Simulation summary

Within DFT (r2SCAN), CuPtBa₂ (No. 38) is found to have a density of 7.20 g/cm³, an energy above competing phases of 75 meV/atom, a cohesive energy of 3.88 eV/atom and a states at Fermi level of 0.64 per eV per atom. Within DFT (r2SCAN), CeIrGe (Pnma) is found to have a shear modulus of 40 GPa and a Young's modulus of 108 GPa. Ca₅SrO₆ (No. 12) was studied in DFT (r2SCAN), where its volume equals 14.3 Å³/atom. Pd8OsSe15 (R3) was studied in r2SCAN+rVV10, where its shear modulus equals 12 GPa and its Young's modulus equals 36 GPa.